When AlBiMg₂O₆ [R3, rhombohedral] (+1.6% (0001) biaxial strain, out-of-plane dimension fixed) is calculated with HSE (remark: doubtful), the hole mass (harmonic mean over directions) is 1.896 m_e.
When Hg3SSe2 [P3m1] (-2% uniaxial strain along [0001]) is calculated with GAM, the energy relative to the unstrained cell is 2.303 meV/atom and the uniaxial stress, positive in tension is -1.048 GPa.
We ran GGA-PBEsol on CNbZr [P-3m1, trigonal] and found that its density of states within about 0.4 eV of the Fermi level is 0.737 states/eV per atom.
When CMo [P-6m2, hexagonal] (at the lattice parameters of VC) is calculated with HSE, the calculated band gap is 0.00 eV. As measured, unstrained CMo (NaCl type, Fm-3m) has a band gap of 0 eV (a metal, no gap).